1. orthorhombic MgZnO2 (Pmc2₁) doped with Ce at 3.12% of the Mg sites, i.e. 6.6×10²⁰ Ce per cm³, ordered alloy, periodically repeated neutral dopants, lattice constants fixed at the undoped r2SCAN values, no SOC: TASK on r2SCAN geometries (remark: not checked against measurements) mean energy of the lowest majority-spin Ce f level in the conduction band (above the valence band edge) 3.94 eV, bottom of the lowest majority-spin Ce f level in the conduction band (above the valence band edge) 3.94 eV, top of the lowest majority-spin Ce f level in the conduction band (above the valence band edge) 3.94 eV, filling of the lowest majority-spin Ce f level in the conduction band 100 %, share on Ce of the lowest majority-spin Ce f level in the conduction band 99 %